At the HISS level, a Si vacancy near the interface of HfO2/SiO2 on Si0.75Ge0.25(001) strained to Si (7.3 Å into the Si0.75Ge0.25 from interface 1, the upper (001) face of Si0.75Ge0.25 against SiO2, at a site bonded to 2 Ge + 2 Si) (remark: one site in one model; one charge is only metastable; not converged with the cell's size; a charge may be bound only by the small cell; an unsure charge correction; the same calculation in HSE06 missed its lab check) shows a trap energy E_T − E_V for the -2/-4 transition, with respect to the Si₀.₇₅Ge₀.₂₅ valence band of -0.25 eV.

At the TASK level, an O vacancy near the interface of SiO2 on Si0.75Ge0.25(001) strained to Si (4.5 Å into the amorphous SiO2 from interface 2, at a site bonded to 2 Si) (remark: one site in one model; one charge is only metastable; not converged with the cell's size; the same calculation in HSE06 missed its lab check) shows a trap energy E_T − E_V for the +2/+1 transition, with respect to the Si₀.₇₅Ge₀.₂₅ valence band of -0.70 eV and a trap energy E_T − E_V for the +2/0 transition, with respect to the Si₀.₇₅Ge₀.₂₅ valence band of -1.81 eV.